* Ta2VMo3 (R-3m): HSE06 (remark: doubtful: it includes the strain energy of another functional's geometry) energy of mixing from TaV2 and TaMo2 in the Fd-3m structure -79.15 meV/atom